Simulation summary

At the r2SCAN meta-GGA level, a Zn atom (bonded to 4 O; to 3 O without the defect; 3.80 Å from the defect) at an O vacancy holding two H (charge 0; as two H on metals; the missing O was bonded to 1 In, 1 Ga and 1 Zn; nearest metals Ga at 1.7 Å, Zn at 1.8 Å, In at 2.7 Å, Zn at 2.8 Å and In at 3.5 Å) in amorphous InGaZnO4 of low density (5.24 g/cm³) (remark: not checked against measurements; a learned potential made the glass; with the core hole its sign may differ) shows an initial-state Zn 1s core-level binding energy shift relative to the Zn average in the defect-free film of -0.16 eV and an initial-state Zn 1s core-level shift (CLS) from the same atom's binding energy in the pristine structure of -0.49 eV.

According to r2SCAN meta-GGA, a Zn atom (bonded to 4 O; 2.71 Å from the defect) at interstitial H (charge -1; as a hydroxyl; nearest metals Ga at 2.3 Å, Zn at 2.4 Å, Zn at 2.7 Å, Zn at 2.8 Å and In at 3.0 Å) in a-InGaZnO (In:Ga:Zn = 1:3:6) (remark: not checked against measurements; a learned potential made the glass; metals trap two of the electrons, and in HSE06 such forms are almost never as stable as charge +1; without the cell's charged background, about 0.2 eV higher per unit of positive charge; with the core hole its sign may differ) has an initial-state Zn 1s core-level binding energy shift relative to the Zn average in the defect-free film of 0.22 eV and an initial-state Zn 1s core-level shift (CLS) from the same atom's binding energy in the pristine structure of 0.25 eV.

According to r2SCAN meta-GGA, a Zn atom (bonded to 4 O; 2.83 Å from the defect) at an O vacancy (charge 0; the missing O was bonded to 1 Ga and 2 Zn; nearest metals Ga at 1.6 Å, Zn at 1.7 Å, Zn at 2.4 Å, Zn at 2.8 Å and Zn at 2.8 Å) in amorphous ternary oxide containing gallium and zinc in a mole ratio of 1 to 5 (remark: not checked against measurements; a learned potential made the glass; with the core hole its sign may differ) has an initial-state Zn 1s core-level binding energy shift relative to the Zn average in the defect-free film of -0.59 eV and an initial-state Zn 1s core-level shift (CLS) from the same atom's binding energy in the pristine structure of 0.08 eV.

According to r2SCAN meta-GGA, a Zn atom (bonded to 4 O; to 5 O without the defect; 2.44 Å from the defect) at an O vacancy holding two H (charge +2; as one H on metal and a hydroxyl; the missing O was bonded to 1 In and 2 Zn; nearest metals Zn at 1.9 Å, In at 2.2 Å, Zn at 2.4 Å, In at 3.1 Å and Zn at 3.6 Å) in amorphous In-Ga-Zn oxide (In:Ga:Zn = 2:1:3) (remark: not checked against measurements; a learned potential made the glass; without the cell's charged background, about 0.2 eV higher per unit of positive charge; with the core hole its sign may differ) has an initial-state Zn 1s core-level binding energy shift relative to the Zn average in the defect-free film of 0.42 eV and an initial-state Zn 1s core-level shift (CLS) from the same atom's binding energy in the pristine structure of 0.97 eV.

At the r2SCAN meta-GGA level, a Zn atom (bonded to 4 O; 2.61 Å from the defect) at an O vacancy holding two H (charge +2; as one H on metal and a hydroxyl; the missing O was bonded to 4 In; nearest metals In at 1.9 Å, In at 2.2 Å, In at 2.3 Å, In at 2.3 Å and Zn at 3.5 Å) in amorphous In-Zn oxide (In:Zn = 1:1) (remark: not checked against measurements; a learned potential made the glass; without the cell's charged background, about 0.2 eV higher per unit of positive charge; with the core hole its sign may differ) shows an initial-state Zn 1s core-level binding energy shift relative to the Zn average in the defect-free film of 0.19 eV and an initial-state Zn 1s core-level shift (CLS) from the same atom's binding energy in the pristine structure of 0.23 eV.

According to r2SCAN meta-GGA, a Zn atom (bonded to 3 O and 1 H; to 4 O without the defect; 1.76 Å from the defect) at interstitial H (charge -1; as H on metal; nearest metals Zn at 1.6 Å, Zn at 1.8 Å, In at 2.2 Å, Zn at 2.6 Å and Zn at 3.4 Å) in amorphous In-Zn oxide (In:Zn = 1:3) (remark: not checked against measurements; a learned potential made the glass; usually not the lowest form at this charge; includes a lasting rearrangement of the glass; without the cell's charged background, about 0.2 eV higher per unit of positive charge; with the core hole its sign may differ) has an initial-state Zn 1s core-level binding energy shift relative to the Zn average in the defect-free film of 0.47 eV and an initial-state Zn 1s core-level shift (CLS) from the same atom's binding energy in the pristine structure of -0.07 eV.

According to r2SCAN meta-GGA, a Zn atom (bonded to 5 O; 3.74 Å from the defect) at an O vacancy (charge 0; the missing O was bonded to 3 In; nearest metals In at 1.8 Å, In at 1.8 Å, In at 2.1 Å, Ga at 3.6 Å and Zn at 3.7 Å) in a-InGaZnO (In:Ga:Zn = 3:1:2) (remark: not checked against measurements; a learned potential made the glass; with the core hole its sign may differ) has an initial-state Zn 1s core-level binding energy shift relative to the Zn average in the defect-free film of -0.49 eV and an initial-state Zn 1s core-level shift (CLS) from the same atom's binding energy in the pristine structure of -0.06 eV.

At the r2SCAN meta-GGA level, a Zn atom (bonded to 4 O; 3.59 Å from the defect) at an O vacancy holding one H (charge -1; as H on metal; the missing O was bonded to 2 In and 2 Zn; nearest metals Zn at 1.8 Å, In at 2.0 Å, Zn at 2.3 Å, In at 2.7 Å and In at 3.7 Å) in a-InGaZnO (In:Ga:Zn = 5:1:6) (remark: not checked against measurements; a learned potential made the glass; it may ionize in a larger cell; metals trap two of the electrons, and in HSE06 such forms are almost never as stable as charge +1; without the cell's charged background, about 0.2 eV higher per unit of positive charge; with the core hole its sign may differ) shows an initial-state Zn 1s core-level binding energy shift relative to the Zn average in the defect-free film of -0.15 eV and an initial-state Zn 1s core-level shift (CLS) from the same atom's binding energy in the pristine structure of -0.01 eV.

At the r2SCAN meta-GGA level, a Zn atom (bonded to 4 O; 3.82 Å from the defect) at interstitial H (charge -1; as H on metal; nearest metals Zn at 1.7 Å, Zn at 1.7 Å, Zn at 2.7 Å, In at 2.9 Å and Zn at 3.0 Å) in amorphous In-Ga-Zn oxide (In:Ga:Zn = 1:1:2) (remark: not checked against measurements; a learned potential made the glass; usually not the lowest form at this charge; without the cell's charged background, about 0.2 eV higher per unit of positive charge; with the core hole its sign may differ) shows an initial-state Zn 1s core-level binding energy shift relative to the Zn average in the defect-free film of -0.34 eV and an initial-state Zn 1s core-level shift (CLS) from the same atom's binding energy in the pristine structure of -0.02 eV.

According to r2SCAN meta-GGA, a Zn atom (bonded to 5 O; 3.66 Å from the defect) at an O vacancy holding two H (charge 0; as two H on metals; the missing O was bonded to 2 In, 1 Ga and 1 Zn; nearest metals Zn at 1.9 Å, In at 2.2 Å, Ga at 2.3 Å, In at 2.6 Å and Zn at 3.1 Å) in a-InGaZnO (In:Ga:Zn = 2:1:2) (remark: not checked against measurements; a learned potential made the glass; includes a lasting rearrangement of the glass; with the core hole its sign may differ) has an initial-state Zn 1s core-level binding energy shift relative to the Zn average in the defect-free film of -0.01 eV and an initial-state Zn 1s core-level shift (CLS) from the same atom's binding energy in the pristine structure of 0.10 eV.

According to r2SCAN meta-GGA, a Zn atom (bonded to 5 O; 3.85 Å from the defect) at an O vacancy (charge +2; the missing O was bonded to 3 In and 2 Zn; nearest metals In at 2.5 Å, In at 2.5 Å, Zn at 2.5 Å, In at 2.6 Å and Zn at 2.7 Å) in amorphous In-Zn oxide (In:Zn = 1:5) (remark: not checked against measurements; a learned potential made the glass; without the cell's charged background, about 0.2 eV higher per unit of positive charge; with the core hole its sign may differ) has an initial-state Zn 1s core-level binding energy shift relative to the Zn average in the defect-free film of 0.18 eV and an initial-state Zn 1s core-level shift (CLS) from the same atom's binding energy in the pristine structure of 0.04 eV.

At the r2SCAN meta-GGA level, a Zn atom (bonded to 4 O; 2.43 Å from the defect) at interstitial H (charge -1; as H on metal; nearest metals Zn at 1.7 Å, Zn at 1.8 Å, Zn at 2.4 Å, Zn at 2.6 Å and Zn at 2.6 Å) in a-InGaZnO (In:Ga:Zn = 1:1:4) (remark: not checked against measurements; a learned potential made the glass; usually not the lowest form at this charge; without the cell's charged background, about 0.2 eV higher per unit of positive charge; with the core hole its sign may differ) shows an initial-state Zn 1s core-level binding energy shift relative to the Zn average in the defect-free film of -0.34 eV and an initial-state Zn 1s core-level shift (CLS) from the same atom's binding energy in the pristine structure of -0.14 eV.